| Formula | System | Theory | Volumetric mass density [g/cm^3] | Effective infrared-active mode frequency [1/cm] |
|---|---|---|---|---|
| Pca2₁ ZrO2 with 6.25% C on the cation sites | zero stress, one Zr30C2O64 special quasirandom structure (SQS) | r²SCAN+rVV10 | 5.790 | 313 |